DFT results

With derived from HSE06, and from a hydrogen-like model (on r²SCAN+rVV10's band mass), and from the study of a defect (r²SCAN+rVV10, against HSE06's band edges), we obtain for Cl at the S position in In2SeS2 in R3m, rhombohedral a formation energy of the ionised donor at the conduction-band bottom of 0.56 eV.
Calculations on Cl at the S position in Ag2TiS3 in P3, trigonal with derived from HSE06, and from the study of a defect (r²SCAN+rVV10, against HSE06's band edges, with one trapped carrier's self-interaction removed) yield a formation energy of the ionised donor at the conduction-band bottom of 0.78 eV.
With derived from HSE06, and from a hydrogen-like model (on r²SCAN+rVV10's band mass), and from the study of a defect (r²SCAN+rVV10, against HSE06's band edges), we obtain for O at the N position in zinc tin nitride in P31m, trigonal a formation energy of the ionised donor at the conduction-band bottom of -1.06 eV.
Calculations on In at the Cd position in CuCd2GaS4 in I-42m, tetragonal with derived from HSE06, and from a hydrogen-like model (on r²SCAN's band mass), and from the study of a defect (r²SCAN, against HSE06's band edges) yield a formation energy of the ionised donor at the conduction-band bottom of 0.81 eV.
With derived from HSE06, and from a hydrogen-like model (on r²SCAN's band mass), and from the study of a defect (r²SCAN, against HSE06's band edges), we obtain for Br at the Se position in ordered CdSe0.75S0.25 in I-42m, tetragonal a formation energy of the ionised donor at the conduction-band bottom of 0.40 eV.
Calculations on Cl at the S position in Na2PbS2 in P-3m1, trigonal with derived from HSE06, and from a hydrogen-like model (on r²SCAN's band mass), and from the study of a defect (r²SCAN, against HSE06's band edges) yield a formation energy of the ionised donor at the conduction-band bottom of 1.17 eV.
With derived from HSE06+D3, and from a hydrogen-like model (on r²SCAN's band mass), and from the study of a defect (r²SCAN, against HSE06's band edges), we obtain for F at the O position in Rb2BaO2 in P2_12_12_1, orthorhombic a formation energy of the ionised donor at the conduction-band bottom of 1.84 eV.
Calculations on Zn at the Cu position in Cu2Ga2TeS3 in C2, monoclinic with derived from HSE06, and from a hydrogen-like model (on r²SCAN's band mass), and from the study of a defect (r²SCAN, against HSE06's band edges) yield a formation energy of the ionised donor at the conduction-band bottom of 1.33 eV.
With derived from HSE06, and from a hydrogen-like model (on r²SCAN+rVV10's band mass), and from the study of a defect (r²SCAN+rVV10, against HSE06's band edges), we obtain for N at the C position in ordered Ba1.5Sr0.5C3 in Pm, monoclinic a formation energy of the ionised donor at the conduction-band bottom of 0.38 eV.
Calculations on Sn at the Ga position in BaCaGa4O8 in Imm2, orthorhombic with derived from HSE06, and from the study of a defect (r²SCAN, against HSE06's band edges) yield a formation energy of the ionised donor at the conduction-band bottom of 2.86 eV.
With derived from HSE06, and from the study of a defect (r²SCAN+rVV10, against HSE06's band edges), we obtain for Cl at the S position in Ag12Ti5SnS18 in P3, trigonal a formation energy of the ionised donor at the conduction-band bottom of 0.93 eV.